compound, symmetry, method, result
Al₃Ca₃CoCu₂Sr₃, "Cm, monoclinic", HSE, mean atomic volume 31 Å³ per atom
HfS₄W, "P6̄m2, hexagonal", HSE06+D3(BJ), enthalpy of formation -1.2 eV/atom
B2 CoGa, "Pm3̄m, cubic", AM05, density of electronic states g(E) within roughly 0.2 eV on either side of the Fermi level 0.721 states/eV per atom; mean Fermi speed 2.656 10⁵ m/s
NaIn2Br3, Immm, GGA-PBEsol, mean atomic volume 32 Å³ per atom